First-principles data

the reaction CH3CCH3* → CH3CCH2* + H* on Mo/Si-terminated tetragonal MoSi2(110)
functional: harmonic transition-state theory on RPBE//rev-vdW-DF2
log10 of the forward rate constant in s⁻¹ (200 °C): 7.2
log10 of the forward rate constant in s⁻¹ (300 °C): 8.2
log10 of the forward rate constant in s⁻¹ (400 °C): 8.9
log10 of the backward rate constant in s⁻¹ (300 °C, per site at unit coverages): 8.7

O vacancy occupied by a single H atom in amorphous In-Si-Zn-O (In:Si:Zn = 3:1:2), site mean
functional: DD-PBE0 + transition-state theory with r²SCAN prefactors
remark: a learned potential made the glass; not checked against measurements
log10 of the lowest-barrier hop's rate per second (charge +1, from H on metal to a hydroxyl, at 100 °C): -0.7
log10 of the lowest-barrier hop's rate per second (charge +1, from H on metal to a hydroxyl, at 250 °C): 3.3
log10 of the lowest-barrier hop's rate per second (charge +1, from H on metal to a hydroxyl, at 400 °C): 5.6

iron (Fe) (Im-3m), cleavage fracture along a (110) sheet of H_i defects, Γ_H = 4.55 nm⁻² (1 per 4 primitive 2D cells), cell charge q = 0, cleaved between atomic planes spaced by 1.97 Å
functional: GGA-PBEsol
change in the relaxed work of separation per H atom (its segregation energy from the crystal to the new surface, negative if it embrittles): -1.07 eV
relative change in the relaxed work of separation (from the pure crystal's): -13.3 %

cleavage of the Si–N bond in the silicon nitride model cluster Si(OH)3-NHSi(OH)3 by aqueous HF2⁻ in the presence of NH4⁺, 3 additional explicit water molecules, 1 M preassociated etchant, associative pathway
functional: ωB97M-V/C-PCM//B3LYP-D4
remark: this method missed its lab check
Gibbs energy of the reactant complex relative to the separated reactants (25 °C): 1.3 kJ/mol
Gibbs energy of the first transition state relative to the separated reactants (Si-F forms, 25 °C): 57.5 kJ/mol
Gibbs energy of the first intermediate relative to the separated reactants (adduct, 25 °C): 22.8 kJ/mol
Gibbs energy of the second transition state relative to the separated reactants (H transfer, 25 °C): 46.5 kJ/mol
Gibbs energy of the second intermediate relative to the separated reactants (adduct, 25 °C): -7.5 kJ/mol
Gibbs energy of the third transition state relative to the separated reactants (Si-N breaks, 25 °C): -4.2 kJ/mol